Formula, System, Functional, Remark, net growth per cycle (GPC) of Ir at 100 °C [atoms/nm²], net growth per cycle (GPC) of Ir at 200 °C [atoms/nm²], net growth per cycle (GPC) of Ir at 300 °C [atoms/nm²], net growth per cycle (GPC) of Ir at 400 °C [atoms/nm²]
Ir deposition on the (211) face of Ir via thermal ALD half-cycles of Ir(acac)3 and H2O, "doses: 10 Pa for 2 s then 100 Pa for 10 s, with 5 s purges, acac: acetylacetonate", a mean-field microkinetic model on RPBE//rev-vdW-DF2 (worse than guessing on published processes), "this model missed its lab check; every site acts as a step edge in the model; the model has no sink for the precursor's carbon, so any that stays limits growth; no growth of Ir; that may be false, as this functional puts deposition too far uphill", 0.00, 0.00, 0.00, 0.00